Al2SF4 [P42/n] by r2SCAN meta-GGA => shear modulus μ 55 GPa, Young's modulus 137 GPa
Ni4Pt2In2N [P4/mmm] by r2SCAN meta-GGA => shear modulus μ 61 GPa, Young's modulus 165 GPa
NaSc30Se45 [C2/m] by r2SCAN meta-GGA => shear modulus μ 17 GPa, Young's modulus 41 GPa
LiBaGaN2 [P21/c] by r2SCAN+rVV10 => shear modulus μ 44 GPa, Young's modulus 113 GPa
Ti6GaC5Sb [P3m1] by DFT (PBEsol) => shear modulus μ 122 GPa, Young's modulus 300 GPa
Ti3Al2C2 [R-3m], nonmagnetic calculation by r2SCAN meta-GGA => shear modulus μ 120 GPa, Young's modulus 286 GPa
Y2HfN3 [Immm] by r2SCAN meta-GGA => shear modulus μ 152 GPa, Young's modulus 364 GPa
AgAuSc2O4 [Pmmn] by r2SCAN meta-GGA => shear modulus μ 43 GPa, Young's modulus 118 GPa